Calculated properties

We ran r2SCAN on Sr2RhAu3Ge4 in P-4m2 and found that its spectral position of the reflectivity minimum is 420 nm and its reflectance at the local minimum of the reflection spectrum is 36 %.
When VOF₂ (vanadium oxydifluoride) in P3₁ is calculated with r²SCAN+U, the net magnetization is 0.0 μ_B/atom.
We ran r2SCAN on κ-Hf₉W₄Co and found that its shear elastic modulus is 60.6 GPa, its Young's modulus is 161 GPa, its Poisson's coefficient ν is 0.33, its density ρ is 14.5 g/cm3, its bulk modulus B is 153 GPa and its universal anisotropic index is 0.02.
We ran r2SCAN on ericlaxmanite (Cu₄O(AsO₄)₂) and found that its stiffness coefficient c45 is 1.9 GPa, its stiffness coefficient c46 is -1.5 GPa and its stiffness coefficient c56 is -4.1 GPa.
We ran r²SCAN + spin-orbit coupling on C₁₂H₅Cl₂N₅O₇ in P1̄ and found that its spin splitting of the valence band is 0.00 meV, its linear-in-k valence-band spin-splitting parameter is 0.00 eV Å, its spin-orbit-induced spin splitting in the conduction band is 0.00 meV and its spin-splitting strength α in the conduction band is 0.00 eV Å.
We ran r2SCAN on Ce2NiN2 in I4/mmm and found that its electronic DOS at the Fermi energy is 0.64 per eV per atom.
We ran r²SCAN+U on Mn₂SiF₈ in C2/m and found that its hole effective mass along the c axis is 4.5 m₀.
We ran r2SCAN on Zr₄MnNi in I422 and found that its Zr 4d orbital occupancy per atom is 3.1, its mean energy of the filled zirconium 4d states measured from the Fermi level is -1.53 eV, its Mn 3d orbital occupancy per atom is 5.7, its mean energy of the filled manganese 3d states measured from the Fermi level is -2.60 eV, its Ni 3d orbital occupancy per atom is 8.8 and its mean energy of the filled nickel 3d states measured from the Fermi level is -2.28 eV.
When Sr₂Zn₇In in P4̄m2 is calculated with r2SCAN, the intensity reflection coefficient at 450 nm is 55 %, the intensity reflection coefficient at 550 nm is 71 %, the intensity reflection coefficient at 633 nm is 67 % and the intensity reflection coefficient at 650 nm is 67 %.
When β-zinc orthoarsenite is calculated with r2SCAN, the stiffness coefficient c44 is 11.4 GPa, the stiffness coefficient c55 is 18.2 GPa, the stiffness coefficient c66 is 23.0 GPa, the stiffness coefficient c15 is 4.6 GPa, the stiffness coefficient c25 is 6.0 GPa and the stiffness coefficient c35 is -3.7 GPa.
We ran r²SCAN+U on CdV₂O₄ in I4₁/a and found that its in-plane electron effective mass m*_ab is 44 m₀ and its effective mass of electrons along the crystallographic c axis is 19 m₀.
When 2H-lanthanum dibromide is calculated with HSE06, the largest sphere-integrated La moment magnitude is 0.32 Bohr magnetons.